Calculated properties

The band of the antisymmetric Si-C stretch of CH3 bonded to Si (mixed with the rock of CH3 bonded to Si; 2 modes per cell) at the reacting site after the step O-H* + SiMe3(NMe2) → O-SiMe3* + HNMe2 on GaAs(110) surface with each top-layer Ga capped by one OH and each top-layer As by one H (cell area 1.4 nm²) was studied in rev-vdW-DF2 (remark: not checked against measurements; the product may have lower forms), where its infrared band strength per cell for out-of-plane polarisation equals 0.0 km/mol. A complex of antisite C on the Si sublattice and Si-site B in 4H-SiC (4H polytype, charge 0, spin 1/2, on the quasi-cubic site of Si and the quasi-cubic site of Si, about C1 symmetry, nucleus: B with 3 C at 1.64 Å, part of the defect, 2.64 Å from the atom with the most spin) was studied in hybrid DFT (HSE06) (remark: in a test radical the isotropic part was over 25% off the all-electron value), where its a_iso(¹¹B) equals 2.32 MHz and its b(¹¹B) (A∥ = a + 2b) equals 1.45 MHz.